DFT results

a-InGaZnO4 (low density, 5.53 g/cc), O atom (bonded to 2 In, 1 Ga and 1 Zn at 1.93 to 2.34 Å), defect-free, melt-quenched sample 7 / r2SCAN (remark: such values missed their lab check; a learned potential made the glass) / ¹⁷O quadrupole coupling C_Q (eQV_zz/h): 1.27 MHz / asymmetry parameter η of the electric field gradient tensor: 0.05